A (110) slab of orthorhombic SnP2N4 (Cmm2) (terminated by a half-occupied layer of Sn2N4, with 2 N beneath, from the bulk band edges) was studied in HSE06, where its ionization energy equals 6.82 eV.

A (102) slab of tetragonal Rb2In3 (I4/mmm) (RbIn2-terminated, with Rb2In2 beneath) was studied in r²SCAN, where its surface energy equals 0.28 J/m2.

Within r²SCAN+rVV10, orthorhombic BaMnS2 (Cmcm) is found to have an energy of formation of -1.82 eV/atom.

Within r²SCAN, the (010) surface of Cd4OS3 (Pmn21) (ending in Cd over S, from the bulk band edges) is found to have an electron affinity of 4.94 eV.

Within r²SCAN+rVV10 with HSE06 band edges, Gd on Mo's site in 2H-MoS2 (P63/mmc) (remark: further charges may be stable) is found to have a zero phonon line (electron capture at charge 0) of 1.32 eV, a relaxation energy (electron capture at charge 0) of 0.04 eV, an emission peak if radiative (electron capture at charge 0) of 1.28 eV and an emission width at 300 K (electron capture at charge 0) of 0.10 eV.

A (100) slab of cubic NiSi64 (P-43m) (terminated by 8 Si, with 8 Si, 8 Si, 8 Si, 8 Si, 8 Si and 8 Si beneath, from the bulk band edges) was studied in HSE06, where its ionization energy equals 5.37 eV.

Within HSE06, Sn on the Hf site adjacent to Cu at an interstitial site (Sn(Hf)–Cu(i)) in monoclinic HfO2 (P21/c) is found to have a transition level above valence band (+3/+2) of 0.61 eV, a transition level below conduction band (+3/+2) of 5.07 eV, a transition level above valence band (+2/+1) of 2.42 eV, a transition level below conduction band (+2/+1) of 3.27 eV, a transition level above valence band (+1/-1) of 4.13 eV and a transition level below conduction band (+1/-1) of 1.56 eV.

Within r²SCAN with HSE06 band edges, Ce on the Sc site (Ce(Sc)) in cubic ScF3 (Pm-3m) (in the growth that favours it most) is found to have a formation energy with Fermi level in mid gap of 1.08 eV.

Within r²SCAN, a (10-12) slab of hexagonal YScO3 (P63/mmc) (terminated by a half-occupied layer of O, with ScO beneath, from the bulk band edges) is found to have an electron affinity of 2.56 eV.

Within r²SCAN, a (10-11) slab of AlB2-type U2Ti (U-terminated, with Ti beneath) is found to have a tensile surface stress averaged over directions of 1.9 N/m.

The (011) surface of LaCo5 (Imma) (ending in La over 2 Co and, on the other side, ending in Co over Co and 4 Co) was studied in r²SCAN, where its mean surface energy equals 1.56 J/m² and its mean tensile surface stress averaged over directions equals 2.4 N/m.

A (100) slab of tetragonal PtPb3Bi (P42/mnm) (Pb-terminated, with Bi and Pb beneath) was studied in r²SCAN+rVV10, where its tensile surface stress averaged over directions equals 0.8 N/m.

A (010) slab of orthorhombic HoCrB4 (Pbam) (terminated by 2 B, with Ho beneath) was studied in r²SCAN, where its outer atoms move out from slab middle (B) equals -0.12 Å.

N on the Si site (N(Si)) in beta-MoSi2 was studied in r²SCAN with HSE06 band edges, where its transition level above valence band (-1/-3) equals 0.31 eV and its transition level below conduction band (-1/-3) equals 0.23 eV.

Within r²SCAN+rVV10 with HSE06 band edges, Se vacancy in Mg4CdSe5 (P3m1) (site 1a at 0 0 0.72) is found to have an emission width at 300 K (hole capture at charge +1) of 0.39 eV.

Sn on the Bi site (Sn(Bi)) in monoclinic Bi2TeO6 (P21/c) was studied in r²SCAN with HSE06 band edges, where its emission width at 300 K (electron capture at charge 0) equals 0.65 eV.